Calculations on In3Fe (No. 136) with AM05 (remark: doubtful: it includes the strain energy of another functional's geometry) yield a ΔHf of 0.02 eV per atom. With DFT (LDA), we obtain for PtAgF6 (R-3) (remark: doubtful: it includes the strain energy of another functional's geometry) a ΔHf of -1.50 eV per atom. With DFT-r2SCAN, we obtain for VAlO4 (No. 63) a ΔHf of -2.88 eV per atom. Calculations on HfCs2O3 (No. 64) with DFT-PBEsol yield a ΔHf of -2.45 eV per atom. With DFT-PBEsol, we obtain for Sc3InSe3S3 (R3) a ΔHf of -1.47 eV per atom. Calculations on MgCd4Zn2Te7 (Imm2) with vdW-DF2 (remark: doubtful: it includes the strain energy of another functional's geometry) yield a ΔHf of -0.50 eV per atom. Calculations on C2H3AgClN (No. 11) with r2SCAN+D3(BJ) yield a ΔHf of -0.10 eV per atom. Calculations on ScGe3O6H3 (No. 160) with DFT-r2SCAN yield a ΔHf of -1.46 eV per atom. With DFT (LDA), we obtain for IrMnO4 (No. 26) (remark: doubtful: it includes the strain energy of another functional's geometry) a ΔHf of -1.28 eV per atom. With DFT-HSE06, we obtain for AuCo4 (No. 87) (ferromagnetic) (remark: doubtful: it includes the strain energy of another functional's geometry) a ΔHf of 0.06 eV per atom. With r2SCAN+D3(BJ), we obtain for V2NiS6 (No. 12) a ΔHf of -0.82 eV per atom. Calculations on HfNbSTe3 (No. 156) with rVV10 yield a ΔHf of -0.69 eV per atom. With DFT (LDA), we obtain for Nb2NiAs (P21/m) (remark: doubtful: it includes the strain energy of another functional's geometry) a ΔHf of -0.52 eV per atom. Calculations on Ga2In5BN8 (No. 156) with MACE-MPA-0 (machine-learned potential) yield a ΔHf of 0.01 eV per atom. With rev-vdW-DF2, we obtain for Ge3Se2Te (P3m1) a ΔHf of -0.20 eV per atom. With revTPSS, we obtain for CaCu2Sn2 (I4/mmm) (remark: doubtful: it includes the strain energy of another functional's geometry) a ΔHf of -0.29 eV per atom. Calculations on Na2ZnSnTe4 (I-4) with PET-OMat-S (machine-learned potential) yield a ΔHf of -0.55 eV per atom. With r2SCAN+D3(BJ)-ATM+SOC, we obtain for InIrS4 (No. 10) a ΔHf of -0.58 eV per atom. Calculations on Sn3ZnPt4Ce2 (No. 115) with DFT-HSE06 (remark: doubtful: it includes the strain energy of another functional's geometry) yield a ΔHf of -1.13 eV per atom. Calculations on VPbO3 (No. 123) with DFT-PBEsol yield a ΔHf of -1.96 eV per atom. With r2SCAN+D3(BJ), we obtain for PtTiSe4 (No. 10) a ΔHf of -0.80 eV per atom. With WC, we obtain for Nb4BaO6 (No. 123) a ΔHf of -2.61 eV per atom. Calculations on InCu4Mg (No. 216) with PET-OMat-S (machine-learned potential) yield a ΔHf of -0.12 eV per atom. Calculations on Pb2Nb3 (No. 127) with PET-OMat-S (machine-learned potential) yield a ΔHf of 0.51 eV per atom. With DFT-PBEsol, we obtain for Au2Sc3Si4 (No. 12) a ΔHf of -0.74 eV per atom. Calculations on Lu2SbBi (No. 166) with SOGGA yield a ΔHf of -0.87 eV per atom. With DFT-PBEsol, we obtain for MnZr5Sb3 (No. 193) (ferromagnetic) a ΔHf of -0.64 eV per atom. Calculations on Re4V3Si (No. 47) with PET-OMat-S (machine-learned potential) yield a ΔHf of -0.33 eV per atom. Calculations on NaSbO2 (C2/c) with DFT-PBEsol yield a ΔHf of -1.57 eV per atom. Calculations on Ru2Co3Mo3 (No. 25) with DFT-PBEsol yield a ΔHf of 0.18 eV per atom. Calculations on TlHg2LiTe4 (No. 1) with DFT-r2SCAN (remark: doubtful: it includes the strain energy of another functional's geometry) yield a ΔHf of -0.39 eV per atom. With DFT-PBE, we obtain for ThCr2Si2-type Fe2BaAs2 a ΔHf of -0.56 eV per atom.